First-principles data

HSE06 ΔSCF on r2SCAN geometries predicts that a Zn atom (neighbours O at 1.95, 2.07, 2.28 and 2.48 Å; H at 1.59 Å; nearest metal Zn at 3.13 Å; 1.59 Å from the defect) at interstitial H (charge -1; as H on metal; nearest metals Zn at 1.6 Å, Ga at 2.6 Å, Zn at 2.6 Å, Zn at 3.0 Å and Ga at 3.1 Å) in amorphous GaZnO_x (Ga/Zn = 1/1) (remark: not checked against measurements; a learned potential made the glass; usually not the lowest form at this charge; without the cell's charged background, about 0.2 eV higher per unit of positive charge) has an E_B(Zn 2p) − ⟨E_B(Zn 2p, defect-free film)⟩ of -0.34 eV.
ωB97X-D3(BJ) gives gaseous GeCl3(NEt2)⁺ (doublet, cation of: trichloro(diethylamino)germane) (remark: the ion is at best metastable) a center–ligand internuclear distance R(Ge–Cl) of 2.087 Å, a Ge–N separation of 1.929 Å, a Cl-Ge-Cl bond angle (min.) of 113 deg, a maximum Cl-Ge-Cl angle of 114 deg, a minimum Cl-Ge-N angle of 103 deg and a widest Cl–Ge–N angle of 107 deg.